Computed values

Task: estimate the HISS result for tetragonal NbTiSi2As2 [P4mm, tetragonal].
Answer: wavenumber of the lowest-lying optical phonon at the Brillouin zone centre (negative if imaginary) 116.7 cm-1

Task: estimate the HSE06 hybrid DFT result for LuCoC2 [Amm2] (+1.5% shear strain between [001] and [010]).
Answer: wavenumber of the lowest-lying optical phonon at the Brillouin zone centre (negative if imaginary) 163.8 cm-1

Q: What does MACE-MPA-0 (machine-learned potential) give for AgCoP [F-43m] (on the lattice of RhCoP)?
A: The wavenumber of the lowest-lying optical phonon at the Brillouin zone centre (negative if imaginary) is 234.3 cm-1.

Task: estimate the DFT (PBEsol) result for tetragonal In5CuY [P4/mmm, tetragonal].
Answer: wavenumber of the lowest-lying optical phonon at the Brillouin zone centre (negative if imaginary) 62.98 cm-1, e-ph resistivity at 300 K (I ∥ ab) 16.27 micro-ohm cm, c-axis electron-phonon resistivity at 300 K 17.12 micro-ohm cm, total EPC strength λ 0.459 and conduction-electron mean free path at 300 K 8.460 nm

Q: What does vdW-DF-cx give for hexagonal yttrium disilicide (YSi2) [P6/mmm, hexagonal] (+1.2% shear deformation between [0001] and [1-100])?
A: The wavenumber of the lowest-lying optical phonon at the Brillouin zone centre (negative if imaginary) is 120.7 cm-1.

Task: estimate the r2SCAN meta-GGA result for Cs2BiOF5 [I4mm] (on the lattice of Cs2VOF5).
Answer: wavenumber of the lowest-lying optical phonon at the Brillouin zone centre (negative if imaginary) 69.52 cm-1, average high-frequency dielectric constant 2.385, long-wavelength refractive index n∞ averaged over polarisation directions 1.544 and optical birefringence (extraordinary minus ordinary) 0.034

Task: estimate the DFT (PBEsol) result for CoAu2CuSn2 [Immm] (+0.75% uniaxial strain along [100]) (remark: not the ground state).
Answer: wavenumber of the lowest-lying optical phonon at the Brillouin zone centre (negative if imaginary) 55.19 cm-1

Q: What does r2SCAN meta-GGA give for cubic SnNi3N [Pm-3m, cubic]?
A: The wavenumber of the lowest-lying optical phonon at the Brillouin zone centre (negative if imaginary) is -56.31 cm-1.

Task: estimate the PET-OMat-S (machine-learned potential) result for trigonal Al3BN3P [P3m1, trigonal] (at the lattice parameters of Ga3BN3P).
Answer: wavenumber of the lowest-lying optical phonon at the Brillouin zone centre (negative if imaginary) 133.7 cm-1

Q: What does PET-OMat-S (machine-learned potential) give for orthorhombic RhIrCa2N2 [Pmmm, orthorhombic] (at the lattice parameters of Sr2IrRhN2)?
A: The wavenumber of the lowest-lying optical phonon at the Brillouin zone centre (negative if imaginary) is 51.68 cm-1.

Q: What does DFT (PBEsol) give for rhombohedral Hg4SeTe3 [R3m, rhombohedral]?
A: The wavenumber of the lowest-lying optical phonon at the Brillouin zone centre (negative if imaginary) is 17.36 cm-1, the orientation-averaged phonon thermal conductivity at 300 K is 1.200 W m-1 K-1, the in-plane (⊥ c) lattice thermal conductivity at 300 K is 1.284 W m-1 K-1 and the lattice thermal conductivity (κxx + κyy + κzz)/3 at 300 K with one isotope per element is 1.202 W m-1 K-1.

Task: estimate the HSE06 hybrid DFT result for hexagonal NiPtV [P-6m2, hexagonal].
Answer: wavenumber of the lowest-lying optical phonon at the Brillouin zone centre (negative if imaginary) 66.68 cm-1